Calculated properties

crystal  symmetry  functional  result
AlOF  Pnma  r2SCAN  ⟨V$_{Bader}$⟩(Al) 3.3 Å³; ⟨V$_{Bader}$⟩(O) 14.6 Å³; ⟨V$_{Bader}$⟩(F) 12.9 Å³
NiPdO$_{3}$  R-3  r²SCAN+U  shortest Ni–O distance 1.99 Å; shortest Pd–O distance 2.00 Å
orthorhombic perovskite GdRhO$_{3}$  -  r2SCAN  shortest Rh–O distance 2.04 Å; shortest Gd–O distance 2.25 Å
C$_{14}$H$_{13}$N$_{3}$OS  P-1  r²SCAN+rVV10 shifted to the HSE06 gap  long-wavelength limit of the optical refractive index n$_{∞}$ 1.83; ion-clamped dielectric constant 3.33; index of refraction at 589 nm 1.88; static electronic birefringence 0.427; birefringence (λ = 589 nm) 0.485; Abbe number 19